Simulation summary

bare monoclinic ZrO2(-111), surface Zr atom (bonded to 6 O, and to Cl of the adsorbate; 1.1 Å below the adsorbate-free surface's top heavy atom; one of 2 alike) beside intact adsorbed SiHCl3, coverage 0.75 per nm² | r2SCAN ΔSCF on r2SCAN+rVV10 geometries (remark: its lab check passed, but had no case like this; its calibration, in a metal, may not carry over; at best metastable, as a reacted form is lower; less sure for a transition metal in a compound) | core-level Zr 3d5/2 binding energy (from the vacuum level of the adsorbate-free surface, calibrated to one measured line): 186.84 eV